Calculated properties

Crystal & Space group & Method & V/N [Å3/atom] \\
\hline
Zr7TiNi4 & Imma & DFT (PBEsol) & 17.5 \\